DFT results

In the lab, CrB (Cmcm) shows a band gap of 0 eV (orthorhombic, Bf type, metallic, no gap). According to MS-PBEl, orthorhombic chromium monoboride has a calculated energy band gap of 0.0 eV.
When Ar (solid, Fm-3m) is measured, the Poisson's ratio is 0.25 (0 K, sonic). At the PET-MAD-S 1.6+D3(BJ) (machine-learned potential) level, hexagonal close-packed argon shows an elastic constant C44 of 1.26 GPa and a Poisson's ratio (Hill) of 0.364.
According to r²SCAN, Y2C3N6 [C2/m, #12] (ε_biax = -2.4% in the (001) plane) has an average electron effective mass of 0.79 m_e.
According to GGA-PBEsol, ordered AgCd0.5Zn1.5GaS4 [P1, #1] (pressure: 8 GPa) has an average electron effective mass of 0.17 m_e.
At the r²SCAN level, U3ReO12 [Im-3m, #229] (ε_biax = +2.25% in the (110) plane) shows a magnetic moment of 0.1 μB/atom.
According to HSE06+D3(BJ), C6N6S3 [P2_1, #4] has a calculated minimum direct energy gap of 2.320 eV.
At the HSE06 level, SrNiBr6 [R-3, #148] shows an elastic constant C33 of 39.87 GPa and an elastic constant C44 of 10.82 GPa.
At the r²SCAN level, BeAg2PbSe4 [I-4, #82] shows a ΔH_f of -0.4 eV atom⁻¹.
In experiments on unstrained Ag2ZnSiS4 (monoclinic, Pc), the band gap is 3.28 eV (direct). At the r2SCAN-L level, wurtzite-kesterite Ag2ZnSiS4 (under uniaxial strain of +1.5% in the [001] direction, other dimensions fixed) shows a calculated minimum direct energy gap of 2.058 eV.
At the r²SCAN level, PtIrCu2Al2 [Fmm2] shows an electronic DOS in a window of about ±0.2 eV centered on the Fermi energy of 0.470 states/eV per atom.
According to HSE06, Ba3Mg2Cu2As4 [P-3m1, #164] has a calculated energy band gap of 0.8 eV.
At the PET-OMAD-S (machine-learned potential) level, Pb5Sn2Se7 [Immm, #71] (ordered, space group Immm, 43% unlike pairs) shows an average volume per atom of 28 A^3/atom.
According to r²SCAN, Pd4NiCuSn2 [Pmmm] (+4.5% shear strain between [010] and [001]) (remark: without LO-TO splitting) has a highest optical phonon frequency at Γ of 222 cm⁻¹.
According to HSE06, Sr3SiS [Pm-3m, #221] has a calculated minimum direct energy gap of 0.444 eV.
At the RPA@r2SCAN level, CaFeN3 [Cmcm, #63] shows a ΔH_f of -0.2 eV atom⁻¹.
At the MACE-MPA-0 (machine-learned potential) level, BaGa2GeO6 [R3, #146] (ordered, space group R3, 67% unlike pairs) shows a relative energy vs. the R-3 ordering with 67% heteroatomic pairs of 9.349 meV per atom.
At the HSE06 level, BaCuGa2 [Cmcm, #63] (remark: without LO-TO splitting) shows a highest optical phonon frequency at Γ of 200 cm⁻¹.
At the GGA-PBEsol level, MnAlSn [P4/nmm, #129] (90° magnetic spiral) shows a maximum site-projected spin moment of 2.094 μ_B, an energy difference ΔE with respect to the FM-initialised solution of 87.90 meV per Mn atom and an electronic DOS in a window of about ±0.4 eV centered on the Fermi energy of 0.685 states/eV per atom.
According to MACE-MPA-0 (machine-learned potential), AgRu7 [Fm-3m] has a Hill shear modulus of 147.8 GPa, a Young's modulus (Voigt–Reuss–Hill average) of 376.6 GPa, an elastic constant C11 of 411.6 GPa, an elastic constant C12 of 211.1 GPa, an elastic constant C44 of 191.7 GPa and a Poisson's ratio (Hill) of 0.274.
According to PET-OMAD-S (machine-learned potential), B6As5Sb [Cm, #8] has a softest optical mode frequency at q = 0 (negative if unstable) of 92.30 cm⁻¹.
According to GGA-PBEsol, NbAg2 [Immm] has a B_0 of 158 GPa.
According to optB88-vdW, S [P41212] (at 4 GPa) has a relative enthalpy ΔH vs. the P42/mnm polymorph of -0.96 meV per atom.
At the mTASK level, ordered W0.75Mo0.25O3 [I4mm, #107] (pressure: 9 GPa) (remark: doubtful) shows a harmonic mean of the directional hole effective masses of 1.497 m_e.
According to GGA-PBEsol, Au3InSb2 [Cmcm, #63] (+1% [100] uniaxial strain) has an average volume per atom of 23 A^3/atom.
According to N12, Fe6GaSn [P-6m2, #187] (lattice fixed to that of Fe6GaGe) has an electronic DOS in a window of about ±0.2 eV centered on the Fermi energy of 0.695 states/eV per atom, a near-E_F spin polarization of -7.50 % and a maximum site-projected spin moment of 2.034 μ_B.
According to GGA-PBEsol, CoGaGe [Pnma, #62] (ε_biax = -1.5% in the (001) plane) has a calculated energy band gap of 0.0 eV.
At the GGA-PBEsol level, MgHgSeTe [P3m1] shows a ΔH_f of -0.6 eV atom⁻¹.
According to r²SCAN, La3In3ZrTe8 [R-3m, #166] has a Hill shear modulus of 17.51 GPa, a Young's modulus (Voigt–Reuss–Hill average) of 42.32 GPa, an elastic constant C11 of 50.73 GPa, an elastic constant C12 of 12.20 GPa, an elastic constant C13 of 14.04 GPa and an elastic constant C33 of 37.61 GPa.
At the PBEsol+DMFT level, MnBSbO [Pmc21] (on the lattice of MnBAsO) shows a calculated energy band gap of 0.0 eV.
According to PET-OMAD-S (machine-learned potential), Pb2Si2CGe3 [Cmm2, #35] has an average volume per atom of 23 A^3/atom.
At the r²SCAN level, Co4Fe3Ni [P-4m2, #115] (pressure: 6 GPa) shows an average volume per atom of 11 A^3/atom.
At the PET-OMat-S+D3(BJ) (machine-learned potential) level, MgCu2SiTe4 [I-42m, #121] shows a softest optical mode frequency at q = 0 (negative if unstable) of 37.93 cm⁻¹.